Calculated properties

Compound, Symmetry, System, Functional, Computed band gap Eg [eV]
sinoite (disilicon dinitride oxide), -, -, PBEsol, 4.9
zirconium disulfide, -, 2D slab, HSEsol, 1.8
Pb2HfZrO6, P4mm, 1 + 1 superlattice, r²SCAN, 2.6
europium digermanide, "P6/mmm, No. 191", -, LDA, 0.0